We ran r2SCAN+rVV10 on Se₃₃S₄ (space group C2) and found that its net magnetic moment μ is 0.00 μB per atom.

When Hf2Zr4AgHg (space group Pmmm) is calculated with r2SCAN+rVV10, the net magnetic moment μ is 0.00 μB per atom.

We ran r2SCAN on ReCo₃Al₄ (space group R-3m) and found that its net magnetic moment μ is 0.00 μB per atom.

When Ra5Sb4Te3 (space group P-3m1) is calculated with r2SCAN+rVV10, the net magnetic moment μ is 0.00 μB per atom.

We ran r2SCAN+rVV10 on K₄TiSiAs₄ (space group I222) and found that its net magnetic moment μ is 0.00 μB per atom.

We ran r2SCAN on DyRu₂Ge₂ (space group I4/mmm) (remark: 4f moments left out) and found that its net magnetic moment μ is 0.00 μB per atom.

We ran r2SCAN on RbMg6AlGe3O13(OH)F (space group P-1) and found that its net magnetic moment μ is 0.00 μB per atom.

When Li₁₀Ca₅SnSi₄S₂₀ (space group I222) is calculated with r2SCAN+rVV10, the net magnetic moment μ is 0.00 μB per atom.